Mg8SiSn3 (Pm-3m) / OFR2 (remark: doubtful: it includes the strain energy of another functional's geometry) / energy of formation -0.21 eV per atom
AlNbZrC (P-3m1) / GGA-PBEsol / energy of formation -0.64 eV per atom
AlGa2Rh4Y (R-3m) / MACE-MPA-0 (machine-learned potential) / energy of formation -0.84 eV per atom
Au3Ba4 (P-1) / HSE (remark: doubtful: it includes the strain energy of another functional's geometry) / energy of formation -0.59 eV per atom
CaSr5SSe3Te2 (Cm) / HSE / energy of formation -2.11 eV per atom
ordered ScGa0.5Al0.5O3 (R-3) / MS0 / energy of formation -3.11 eV per atom
ordered In0.8Ga0.2P0.8As0.2 (I-4m2) / HSE (remark: doubtful: it includes the strain energy of another functional's geometry) / energy of formation -0.36 eV per atom
Ga2Al3InPAs5 (Cm) / TPSS (remark: doubtful: it includes the strain energy of another functional's geometry) / energy of formation -0.39 eV per atom
Zn3Cu2Ni (P-3m1) / r²SCAN+rVV10 / energy of formation -0.15 eV per atom
ordered MgZr0.5Ti0.5O3 (P2_1/c) / optPBE-vdW (remark: doubtful: it includes the strain energy of another functional's geometry) / energy of formation -3.21 eV per atom
ordered Rb0.5Li0.5Cl (P4/nmm) / r²SCAN+rVV10+SOC / energy of formation -2.21 eV per atom
MnIr2Al3 (P4/mmm) / HSE (remark: doubtful: it includes the strain energy of another functional's geometry) / energy of formation -0.79 eV per atom